Computed values

According to HSE06 (partly with r2SCAN force constants) + T-matrix and Boltzmann transport, Li at an interstitial site in cubic diamond (carbon) (+1 charge state, excluding phonon scattering by free carriers) (remark: the same calculation in r2SCAN missed its lab check on dopants that give free carriers; from a small supercell, whose images affect the defect strongly) has a n_defect for a 10% reduction in κL at 300 K of 8.7e+18 per cm³ and a n_defect for a 50% reduction in κL at 300 K of 1.7e+20 per cm³.
At the PBEsol (partly with r2SCAN force constants) + T-matrix and Boltzmann transport level, Pb on a lattice site in diamond-cubic germanium (Fd-3m) (zero net charge) (remark: the same calculation in r2SCAN missed its lab check; the host's gap nearly or wholly closes in this functional) shows a n_defect for a 10% reduction in κL at 300 K of 8.2e+18 per cm³ and a n_defect for a 50% reduction in κL at 300 K of 2.1e+20 per cm³.
According to HSE06 (partly with r2SCAN force constants) + T-matrix and Boltzmann transport, a Pt-on-Si substitution in 4H-silicon carbide (polytype 4H, site Si_h, q = +2, carrier scattering excluded, direction-averaged) (remark: the same calculation in r2SCAN missed its lab check on dopants that give free carriers; the defect's scattering is probably a little low; from a small supercell, whose images affect the defect strongly) has a n_defect for a 10% reduction in κL at 300 K of 1.2e+18 per cm³ and a n_defect for a 50% reduction in κL at 300 K of 3e+19 per cm³.
According to PBEsol (partly with r2SCAN force constants) + T-matrix and Boltzmann transport, Mg on In's site in ZnInGaO4 (R3m) (ordered model, charge -1, no free-carrier scattering, averaged over directions) (remark: the same calculation in r2SCAN missed its lab check on dopants that give free carriers; the defect's scattering is probably a little low; the real, disordered material conducts heat much less well) has a n_defect for a 10% reduction in κL at 300 K of 1.4e+20 per cm³.
According to PBEsol (partly with r2SCAN force constants) + T-matrix and Boltzmann transport, Si at an interstitial site in zinc blende boron phosphide (+2 charge state, excluding phonon scattering by free carriers) (remark: the same calculation in r2SCAN missed its lab check on dopants that give free carriers; from a small supercell, whose images affect the defect strongly; the force constants are rough) has a n_defect for a 10% reduction in κL at 300 K of 2.7e+18 per cm³ and a n_defect for a 50% reduction in κL at 300 K of 4.9e+19 per cm³.
At the HSE06 (partly with r2SCAN force constants) + T-matrix and Boltzmann transport level, Cl on O's site in α-Al2O3 (R-3c) (charge +1, no free-carrier scattering, averaged over directions) (remark: the same calculation in r2SCAN missed its lab check on dopants that give free carriers; the defect's scattering is probably a little low) shows a n_defect for a 10% reduction in κL at 300 K of 6.7e+19 per cm³.
At the HSE06 (partly with r2SCAN force constants) + T-matrix and Boltzmann transport level, a Co-on-In substitution in bixbyite indium oxide (In(S6) site, q = 0) (remark: the same calculation in r2SCAN missed its lab check) shows a n_defect for a 10% reduction in κL at 300 K of 2.6e+20 per cm³.
At the r2SCAN + T-matrix and Boltzmann transport level, a W-on-Al substitution in wurtzite aluminum nitride (P63mc) (q = +1, S = 2/2, without phonon–carrier scattering, orientational average) (remark: this method missed its lab check on dopants that give free carriers; the defect's scattering is probably a little low; leaves out scattering by the defect's spin or reorientation) shows a n_defect for a 10% reduction in κL at 300 K of 1.4e+18 per cm³ and a n_defect for a 50% reduction in κL at 300 K of 3.3e+19 per cm³.
At the PBEsol (partly with r2SCAN force constants) + T-matrix and Boltzmann transport level, a Mg-on-B substitution in c-boron nitride (-1 charge state, excluding phonon scattering by free carriers) (remark: the same calculation in r2SCAN missed its lab check on dopants that give free carriers; the defect's scattering is probably a little low) shows a n_defect for a 10% reduction in κL at 300 K of 3.8e+18 per cm³ and a n_defect for a 50% reduction in κL at 300 K of 7.9e+19 per cm³.
At the r2SCAN + T-matrix and Boltzmann transport level, Ir on a lattice site in diamond cubic silicon (Fd-3m) (zero net charge, N↑ − N↓ = 1) (remark: this method missed its lab check; leaves out scattering by the defect's spin or reorientation; rough, as its electronic state depends on the k-points) shows a n_defect for a 10% reduction in κL at 300 K of 8.6e+17 per cm³ and a n_defect for a 50% reduction in κL at 300 K of 2.5e+19 per cm³.
According to HSE06 (partly with r2SCAN force constants) + T-matrix and Boltzmann transport, an Ag-on-In substitution in ZB indium phosphide (-2 charge state, excluding phonon scattering by free carriers) (remark: the same calculation in r2SCAN missed its lab check on dopants that give free carriers; the defect's scattering is probably a little low; the change in the bonds probably reaches beyond the atoms calculated) has a n_defect for a 10% reduction in κL at 300 K of 4.4e+18 per cm³ and a n_defect for a 50% reduction in κL at 300 K of 8.2e+19 per cm³.
According to PBEsol (partly with r2SCAN force constants) + T-matrix and Boltzmann transport, a Ge-on-As substitution in cubic boron arsenide (F-43m) (-1 charge state, excluding phonon scattering by free carriers) (remark: the same calculation in r2SCAN missed its lab check on dopants that give free carriers; the change in the bonds probably reaches beyond the atoms calculated) has a n_defect for a 10% reduction in κL at 300 K of 1.5e+19 per cm³ and a n_defect for a 50% reduction in κL at 300 K of 1.8e+20 per cm³.
At the PBEsol (partly with r2SCAN force constants) + T-matrix and Boltzmann transport level, a Be-on-Ga substitution in wurtzite gallium nitride (P63mc) (q = -1, w/o free-carrier scattering, directional avg.) (remark: the same calculation in r2SCAN missed its lab check on dopants that give free carriers; the defect's scattering is probably a little low) shows a n_defect for a 10% reduction in κL at 300 K of 1.6e+19 per cm³ and a n_defect for a 50% reduction in κL at 300 K of 2.9e+20 per cm³.
At the r2SCAN + T-matrix and Boltzmann transport level, a Pb-on-Si substitution in zinc blende GeSi (F-43m) (ordered cell, neutral defect) (remark: this method missed its lab check; the real, disordered material conducts heat much less well) shows a n_defect for a 10% reduction in κL at 300 K of 5.3e+17 per cm³ and a n_defect for a 50% reduction in κL at 300 K of 2.7e+19 per cm³.
At the HSE06 (partly with r2SCAN force constants) + T-matrix and Boltzmann transport level, a Mo-on-Ga substitution in zinc blende gallium arsenide (-1 charge state, excluding phonon scattering by free carriers) (remark: the same calculation in r2SCAN missed its lab check on dopants that give free carriers; the defect's scattering is probably a little low; the change in the bonds probably reaches beyond the atoms calculated; from a small supercell, whose images affect the defect strongly) shows a n_defect for a 10% reduction in κL at 300 K of 5e+19 per cm³ and a n_defect for a 50% reduction in κL at 300 K of 7.6e+20 per cm³.
According to r2SCAN + T-matrix and Boltzmann transport, an Al-on-Zn substitution in B4 zinc oxide (q = +1, w/o free-carrier scattering, directional avg.) (remark: this method missed its lab check on dopants that give free carriers; the defect's scattering is probably a little low) has a n_defect for a 10% reduction in κL at 300 K of 5e+19 per cm³ and a n_defect for a 50% reduction in κL at 300 K of 6.5e+20 per cm³.